First-principles data

formula & symmetry & system & method & remark & result & measured \\
\hline
Rb$_{4}$HClBr$_{2}$ & P2/m, no. 10 & - & DFT (PBEsol) & - & V/N 35.7 A^3/atom & - \\
Ga$_{2}$Al$_{4}$P$_{3}$Sb$_{3}$ & P$\bar{4}$m2, no. 115 & In$_{\mathrm{Ga}}$ defect, 25% In & r2SCAN meta-GGA & - & a 4.133 Å; unit-cell edge length c 17.56 Å; doped-site bond distance d$_{avg}$, averaged over the 4 nearest neighbours 2.657 Å; ΔV$_{atom}$/V$_{atom}$ 1.834 % & - \\
MgScS2 & R-3m & (11-20) surface, 10.8 Å film & mBEEF & - & E$_{vac}$ − E$_{F}$ 3.29 eV & - \\
Sc$_{3}$Co$_{2}$Si$_{3}$ & Cmcm, no. 63 & Sb$_{\mathrm{Si}}$ defect (next to 3 Co, 5 Sc and 1 Si), 1 in 18 & r2SCAN meta-GGA & - & a 3.942 Å; b-axis lattice constant 9.875 Å; unit-cell edge length c 12.89 Å; doped-site bond distance d$_{avg}$, averaged over the 9 nearest neighbours 2.763 Å; ΔV$_{atom}$/V$_{atom}$ 1.505 % & - \\
LaTaN$_{2}$O & Pbcm, no. 57 & - & SevenNet-l3i5 (machine-learned potential) & without LO-TO splitting & highest optical phonon frequency at Γ 844 cm^-1 & - \\
TiTaSb & I4/mmm, no. 139 & V$_{\mathrm{Ti}}^{0}$ defect, 30-atom cell, from the pure elements & r2SCAN+SOC & doubtful: it includes the strain energy of another functional's geometry & defect formation energy 1.32 eV & - \\
Cu$_{2}$GeS$_{3}$ & Imm2, no. 44 & Pt$_{\mathrm{Ge}}$ defect, 1 in 5 & HSE12s & - & density of states within about 0.4 eV of the Fermi energy 0.099 states/eV per atom & - \\
MgNi$_{4}$O$_{8}$ & R$\bar{3}$m, no. 166 & O$_{\mathrm{i}}^{0}$ defect, 26-atom cell, from the pure elements & r2SCAN meta-GGA & - & defect formation energy 1.65 eV & - \\
BaYAgSe$_{3}$(110) surface & Cmcm, no. 63 & 4.0 Å film & HSE06 hybrid DFT & - & mean NN distance 2.730 Å; distance between the top and bottom atomic planes of the slab 3.199 Å; smallest interatomic separation 2.561 Å & - \\
VMn$_{2}$Zn(110) surface & P4/mmm, no. 123 & 6.2 Å film & DFT-LDA & doubtful: it includes the strain energy of another functional's geometry & γ$_{surf}$ 3.01 J/m2 & - \\
Ca$_{2}$MnI$_{6}$ & - & V$_{\mathrm{Mn}}^{0}$ defect in a sheet, 36-atom cell & DFT-LDA & doubtful: the moment doesn't fit the electron count, so bands are partly filled on this k-mesh & computed width of the largest electronic gap close to E$_{F}$ 1.567 eV; computed energy gap between occupied and unoccupied states 0.000 eV & - \\
CaCO3-IIIb & P-1 & (001) surface, 12.4 Å film & HSE06 hybrid DFT & - & VBM depth below vacuum 7.05 eV & - \\
TiTaMoCo & F-43m & (110) surface, 4.3 Å film & SevenNet-0 (machine-learned potential) & - & γ$_{surf}$ 2.08 J/m2 & - \\
Cu2ZnSnS4 & I-4 & - & r2SCAN meta-GGA & - & a 5.415 Å; unit-cell edge length c 10.81 Å & a = 5.455, c = 10.85 Å \\
orthorhombic KCNS(010) surface & - & 16.4 Å film & r2SCAN+rVV10 & doubtful: it includes the strain energy of another functional's geometry & γ$_{surf}$ 0.30 J/m2 & - \\
Ca$_{3}$Ag$_{4}$Al$_{7}$ & P$\bar{1}$, no. 2 & Ag$_{\mathrm{Al}}^{0}$ defect (6-fold site), 28-atom cell & r2SCAN+D3(BJ) & - & density of states within about 0.4 eV of the Fermi energy 0.335 states/eV per atom & - \\
ordered Sn$_{0.5}$Ge$_{0.25}$Si$_{0.25}$ & P6$_{3}$mc, no. 186 & - & v2-sregTM & - & density of states within about 0.4 eV of the Fermi energy 0.213 states/eV per atom & - \\
Ge2Si5C & Amm2 & O substituting for C, 1 in 4 & DFT-LDA & doubtful: it includes the strain energy of another functional's geometry & substitution energy -3.13 eV & - \\
TiFe$_{6}$Sn$_{6}$ & P6/mmm, no. 191 & Sb$_{\mathrm{Sn}}$ defect (site 1 of 3), 1 in 18 & r2SCAN meta-GGA & not the ground state & density of states within about 0.4 eV of the Fermi energy 0.446 states/eV per atom; spin polarisation in the vicinity of the Fermi level -26.49 %; net magnetic moment of the simulation cell (spin only) 46.28 μ_B; largest single-site spin moment (m$_{max}$) 2.671 μ_B & - \\
Ir$_{2}$Ni$_{5}$Ga & Fmmm, no. 69 & - & TASK & - & density of states within about 0.4 eV of the Fermi energy 1.245 states/eV per atom & - \\
Ti$_{4}$AlN$_{3}$ MAX phase & - & Cr$_{\mathrm{Al}}$ defect, 12.5% Cr & DFT (PBEsol) & - & largest single-site spin moment (m$_{max}$) 3.030 μ_B & - \\
HfTaNb$_{6}$ & Amm2, no. 38 & Mn$_{\mathrm{Ta}}$ defect, 25% Mn & MS-B86bl & - & density of states within about 0.4 eV of the Fermi energy 1.308 states/eV per atom & - \\
Mg$_{3}$Ag$_{3}$Zn$_{2}$(100) surface & Immm, no. 71 & 8.3 Å film & r2SCAN meta-GGA & doubtful & density of states within about 0.2 eV of the Fermi energy 0.220 states/eV per atom & - \\
hexagonal perovskite Ba$_{5}$Ta$_{4}$O$_{15}$ & - & In$_{\mathrm{Ta}}$ defect (3-fold site), 1 in 4 & r2SCAN meta-GGA & - & substitution energy 9.36 eV & - \\
InPbClI$_{2}$ & - & Te$_{\mathrm{I}}$ defect in a sheet, 8.33% Te & HSE06 hybrid DFT & - & computed width of the largest electronic gap close to E$_{F}$ 1.426 eV; computed energy gap between occupied and unoccupied states 0.000 eV & - \\
Cd2Zn3S2Te3 & R3m & neutral S vacancy (next to 1 Cd and 3 Zn), 30-atom cell, from the pure elements & PBEsol+D3 & doubtful: it includes the strain energy of another functional's geometry & defect formation energy 3.16 eV & - \\
karrooite (MgTi$_{2}$O$_{5}$) & Cmcm, no. 63 & Ca$_{\mathrm{Ti}}$ defect, 1 in 12 & r2SCAN meta-GGA & - & a 3.762 Å; b-axis lattice constant 9.811 Å; unit-cell edge length c 10.13 Å; doped-site bond distance d$_{avg}$, averaged over the 6 nearest neighbours 2.266 Å; ΔV$_{atom}$/V$_{atom}$ 2.924 % & - \\
BaAuSn(11$\bar{2}$0) surface & P$\bar{6}$m2, no. 187 & 12.2 Å film & DFT (PBEsol) & - & γ$_{surf}$ 0.75 J/m2 & - \\
4H-Ag & P63/mmc & - & r2SCAN meta-GGA & - & density of states within about 0.4 eV of the Fermi energy 0.267 states/eV per atom & - \\
SnGeBi2Te5 & R3m & Cl substituting for Te (next to 6 Bi), 1 in 20 & HSE06 hybrid DFT & - & computed energy gap between occupied and unoccupied states 0.000 eV & - \\
orthorhombic CaTiO3 & Pnma & Pb substituting for Ti, 1 in 8 & HSE06 hybrid DFT & doubtful: it includes the strain energy of another functional's geometry & substitution energy 8.41 eV & - \\
Zn$_{4}$As$_{2}$Se & Cmcm, no. 63 & Ge$_{\mathrm{As}}$ defect (6-fold site), 1 in 8 & r2SCAN+rVV10+SOC & doubtful: it includes the strain energy of another functional's geometry & substitution energy 1.44 eV & - \\